Computed values

second transition state in the aqueous cleavage of the B-O bond of B(OH)2-OSi(OH)3 (a cluster model of borosilicate glass) by F⁻ with NH4⁺, 3 further explicit waters, etchant at 1 mol/L, its parts already together, associative path; at this point: B-O breaks | B3LYP-D4/C-PCM | B-O bond distance (bond to the leaving group): 2.301 Å | imaginary frequency magnitude: 125 1/cm
the first transition state in the aqueous cleavage of the B-O bond of [B(OH)F2-OSiH3]⁻ (a cluster model of borosilicate glass) by water (helped by H3PO4), 3 further explicit waters, etchant at 1 mol/L, dissociative path; at this point: B-O breaks and H transfer | B3LYP-D4/C-PCM | B-O bond distance (bond to the leaving group): 2.063 Å | imaginary frequency magnitude: 121 1/cm